Calculated properties

With r2SCAN+SOC, we obtain for Ti4Ru2Ir (P-1, No. 2) (remark: doubtful: it includes the strain energy of another functional's geometry) a mixing enthalpy with respect to R-3 Ti4Ir3 and R-3 Ti4Ru3 of -40.34 meV/atom.